First-principles data

Ba2AgN (space group R3m) by SCAN → volume 28.7 Å³ per atom
C2Hf4SnZn (space group P-6m2) by vdW-DF3-opt2 → density of states within about 0.2 eV of the Fermi level 0.461 states/eV per atom
KSTl (space group P3m1) by SCAN+rVV10 → formation energy -0.87 eV per atom
Al2CdSeTe3 (space group P1), -1.5% uniaxial strain along [010] by r²SCAN → static dielectric constant 9.4
scheelite O4ScV by PBEsol → static dielectric constant 23.1
Mg3Y2Zr (space group P4/mmm) by r²SCAN → volume 25.6 Å³ per atom
Br6KSr2Tl (space group R3) by r²SCAN → lowest optical phonon at the zone centre (negative if imaginary) 36.60 cm⁻¹
Al2GaN3 (space group P4/nmm), -2.4% biaxial strain in the (110) plane by r²SCAN → energy relative to the unstrained cell 15.82 meV/atom, mean in-plane stress, positive in tension -12.71 GPa
O3PbZr (space group P2_1/m), at 8 GPa by TASK → calculated smallest direct gap 4.119 eV
Au5Ti (space group Cmmm), at 20 GPa by r²SCAN → lowest optical phonon at the zone centre (negative if imaginary) 73.33 cm⁻¹
C4MoSi2Ta (space group P3m1), at 4 GPa by PET-OMAD-S (machine-learned potential) → lowest optical phonon at the zone centre (negative if imaginary) 65.80 cm⁻¹
Al2AsP (space group R-3m), +1.6% biaxial strain in the (0001) plane by PET-OMat-S (machine-learned potential) → lowest optical phonon at the zone centre (negative if imaginary) 63.34 cm⁻¹
Na2YSbTe4 (space group P2/m) by MACE-MPA-0+D3(BJ) (machine-learned potential) → formation energy -0.91 eV per atom
TaPt2Se4STe (space group Cm) by r²SCAN+D3(BJ) → density of states within about 0.4 eV of the Fermi level 0.306 states/eV per atom, highest zone-centre vibration of the computed cell 315.7 cm⁻¹, energy of mixing from TaPt2Se5Te and TaPt2S5Te in the Cm structure 4.779 meV/atom
AsTi2 (space group I4/mmm) by r²SCAN → calculated band gap 0.00 eV
Ca2MgY3Te3Se3 (space group Cm) by r²SCAN → formation energy -1.75 eV per atom